Calculated properties

crystal, space group, method, result
Mg2Au8Al, #71, DFT-r2SCAN, interband part of Im ε(ω) at a photon energy of 0.5 eV 85; interband part of Im ε(ω) at a photon energy of 0.75 eV 66; interband part of Im ε(ω) at a photon energy of 1 eV 46; interband part of Im ε(ω) at a photon energy of 1.25 eV 34; interband part of Im ε(ω) at a photon energy of 1.5 eV 22; interband part of Im ε(ω) at a photon energy of 2 eV 13
La8AuGa2, #12, DFT-r2SCAN, interband part of Im ε(ω) at a photon energy of 0.5 eV 97; interband part of Im ε(ω) at a photon energy of 0.75 eV 64; interband part of Im ε(ω) at a photon energy of 1 eV 47; interband part of Im ε(ω) at a photon energy of 1.25 eV 39; interband part of Im ε(ω) at a photon energy of 1.5 eV 35; interband part of Im ε(ω) at a photon energy of 2 eV 24
MgIrCuIn, #216, DFT-r2SCAN, interband part of Im ε(ω) at a photon energy of 3 eV 13; interband part of Im ε(ω) at a photon energy of 5 eV 6.6
Sc2ZnGa8, P4/mmm, DFT-r2SCAN, interband part of Im ε(ω) at a photon energy of 0.5 eV 133; interband part of Im ε(ω) at a photon energy of 0.75 eV 66; interband part of Im ε(ω) at a photon energy of 1 eV 53; interband part of Im ε(ω) at a photon energy of 1.25 eV 49; interband part of Im ε(ω) at a photon energy of 1.5 eV 39; interband part of Im ε(ω) at a photon energy of 2 eV 32
Mg3In4Sn4, #12, DFT-r2SCAN, interband part of Im ε(ω) at a photon energy of 3 eV 8.3; interband part of Im ε(ω) at a photon energy of 5 eV 2.4
Ta5Ru6Ga, #71, DFT-r2SCAN, interband part of Im ε(ω) at a photon energy of 0.5 eV 54; interband part of Im ε(ω) at a photon energy of 0.75 eV 37; interband part of Im ε(ω) at a photon energy of 1 eV 25; interband part of Im ε(ω) at a photon energy of 1.25 eV 24; interband part of Im ε(ω) at a photon energy of 1.5 eV 24; interband part of Im ε(ω) at a photon energy of 2 eV 27
CsHgTe2, #66, r2SCAN+rVV10, interband part of Im ε(ω) at a photon energy of 3 eV 6.0; interband part of Im ε(ω) at a photon energy of 5 eV 5.1
GdCd3, #194, DFT-r2SCAN, interband part of Im ε(ω) at a photon energy of 0.5 eV 95; interband part of Im ε(ω) at a photon energy of 0.75 eV 69; interband part of Im ε(ω) at a photon energy of 1 eV 41; interband part of Im ε(ω) at a photon energy of 1.25 eV 30; interband part of Im ε(ω) at a photon energy of 1.5 eV 21; interband part of Im ε(ω) at a photon energy of 2 eV 15